Computed values

| Compound | Space group | measured | Method | Remark | Formation energy [eV per atom] |
|---|---|---|---|---|---|
| Nb2O5 | Cmmm | Nb2O5 (phase not stated): formation enthalpy = -1900.8 kJ/mol, or -2.8144 eV/atom (298 K) | r²SCAN | doubtful: it includes the strain energy of another functional's geometry | -2.9 |
| ScCdGe | P63mc | - | PW91 | doubtful: it includes the strain energy of another functional's geometry | -0.3 |
| delta′-niobium(III) nitride | - | NbN (phase not stated): formation enthalpy = -236.4 kJ/mol, or -1.225 eV/atom (298.15 K) | PET-MAD-S 1.6 (machine-learned potential) | - | -1.3 |
| ordered CuIn0.5Al0.5O2 | P-3m1 | - | LDA | - | -1.7 |
| SbAlPAs | Pmn21 | - | TPSS | doubtful: it includes the strain energy of another functional's geometry | -0.1 |
| Co6Mn | P-3m1 | - | PET-OMat-S (machine-learned potential) | - | 0.0 |
| PtNi3Si8 | P4/mmm | - | SevenNet-l3i5 (machine-learned potential) | - | -0.4 |
| Ge2SbAsTe5 | P3m1 | - | r2SCAN+rVV10 | doubtful: it includes the strain energy of another functional's geometry | 0.0 |
| ZnIn2S2Se2 | Cmm2 | - | PBEsol | doubtful: it includes the strain energy of another functional's geometry | -0.6 |
| Ti2V2Si3Hf | Pmmm | - | r2SCAN+rVV10 | doubtful: it includes the strain energy of another functional's geometry | -0.4 |
| Hf9Mn6CoIn14 | Fm-3m | - | PBE | - | -0.1 |
| Mg2ZrSnO6 | Fm-3m | - | LDA | - | -2.4 |
| Ti3NbO8 | P2/m | - | r²SCAN | - | -3.2 |
| Ru3Co3Al2 | P-6m2 | - | SevenNet-l3i5 (machine-learned potential) | - | -0.1 |
| ScCoPd | Imma | - | MACE-MPA-0 (machine-learned potential) | - | -0.5 |
| YW2CoO8 | P2 | - | PBE+U | - | -2.4 |
| Li6S2HCl | C2 | - | PBE+D4 | doubtful: it includes the strain energy of another functional's geometry | -1.2 |
| Sc2Fe2N3Cl3 | P-6m2 | - | PBE | not the ground state | -0.7 |
| In5GaP6 | P-4m2 | - | PET-OMat-S+D3(BJ) (machine-learned potential) | - | -0.2 |
| ordered Si0.125Ge0.875 | Pmm2 | - | PBE | - | 0.0 |
| potassium hexafluorotantalate(V) | P42/mcm | - | SevenNet-l3i5 (machine-learned potential) | - | -3.3 |
| cubic perovskite caesium lead chloride | - | - | LDA | - | -1.7 |
| PtNi3GeSi3 | Pm | - | PET-OMat-S (machine-learned potential) | - | -0.5 |
| In3As2Sb | P3m1 | - | r²SCAN | doubtful: it includes the strain energy of another functional's geometry | -0.3 |